Simulation summary

* dysprosium(III) sulfide (Pnma), on the r2SCAN structure: DD-r2SCANH (remark: 4f levels left out) calculated least direct gap 1.80 eV; vs observed: band gap = 1.77 eV (orthorhombic)